| Compound | Functional | φ [eV] | Energy of ordering [meV] | Work of separation [J/m²] |
|---|---|---|---|---|
| NiO/NiO/Ag(100) under 2% tensile strain | VASP (PBE+U) | 3.54 | 38.2 | 0.451 |
| Ag(100)\|NiO\|MgO\|NiO at +1.3% strain | VASP (PBE+U) | 3.60 | 64.0 | 0.492 |